vdW-DF-C09 run on Ga2Al2PAs3 (space group Pmm2, No. 25), neutral interstitial H, 32-atom cell, chemical potentials of the pure elements (remark: doubtful: it includes the strain energy of another functional's geometry) finished: formation energy E_f = 1.95 eV
r²SCAN run on Li3TaNb2Co3Al3 (space group Imm2, No. 44) finished: elastic-constant Debye temperature T_D = 548.9 K
TM run on SrRhAs (space group P63/mmc, No. 194) (remark: doubtful: it includes the strain energy of another functional's geometry) finished: enthalpy of formation = -0.76 eV/atom
Hartree-Fock run on Mg2CdZnS4 (space group I-42m), Sb substituting for Cd, 1 in 5 finished: net spin magnetic moment per cell = 1 Bohr magnetons, highest spin magnetic moment among all atomic sites = 0.390 Bohr magnetons
r2SCAN+SOC run on IrGaGe2 (space group Cmcm, No. 63) finished: enthalpy of formation = -0.18 eV/atom
HSE06 run on Sc2Co2Zn, thin film exposing the (100) face, ca. 10 Å thick, in the ordered crystal's own setting, outermost Co sites occupied by Ni finished: D(E) averaged from about 0.2 eV below to about 0.2 eV above E_F = 0.439 states/eV per atom
r²SCAN run on FrK2As (space group Fm-3m, No. 225), (110) slab, film 11.7 angstroms in thickness finished: nearest-neighbor distance averaged over all atoms = 3.455 Å, distance between the top and bottom atomic planes of the slab = 10.08 Å, shortest nearest-neighbor distance = 3.275 Å
r2SCAN+SOC run on Hf4ZnAlN2 (space group P-6m2, No. 187), neutral vacancy on the Al sublattice, 32-atom cell, chemical potentials of the pure elements (remark: doubtful: it includes the strain energy of another functional's geometry) finished: formation energy E_f = 3.38 eV